{"compound": "ZnS", "space_group": "I-4m2", "system": "neutral Li at an interstitial site (Li_i), in-plane strain: -1.5% biaxial, plane: (001), cell size: 32 atoms, μ_Zn at the Zn-rich limit", "method": "PET-OMat-S+D3(BJ) (machine-learned potential)", "E_f [eV]": -0.38}
{"compound": "MgZnSiO4", "space_group": "Imma", "system": "neutral Zn vacancy defect (v_Zn), 28-atom host supercell, chemical potentials taken from the elemental phases", "method": "AM05", "remark": "doubtful: it includes the strain energy of another functional's geometry", "E_f [eV]": 4.68}